Simulation summary

Compound & System & Method & Remark & log10[uptake rate on W(110) / uptake rate on Si3N4] at 150 °C & log10[uptake rate on W(110) / uptake rate on Si3N4] at 250 °C & log10[uptake rate on W(110) / uptake rate on Si3N4] at 350 °C \\
\hline
bare W(110) versus amorphous Si3N4 with 4.3 NH2 and 4.3 NH per nm² & initial uptake of tetrakis(ethylmethylamido)hafnium after the inhibitor butanal (100 Pa; a layer with a one-molecule gap in each cell wherever it stays), precursor at 10 Pa & transition-state theory on optB88-vdW//r2SCAN+rVV10 (no better than guessing on published processes) & r2SCAN+rVV10 missed its lab check on sticking probabilities; first steps on ideal surfaces, not a film's selectivity; one patch of a glass that a learned potential made; the slab has a lower form; this approach missed its lab check on selectivity; uptake on W(110) may be too high & -4.4 & -5.4 & -5.2 \\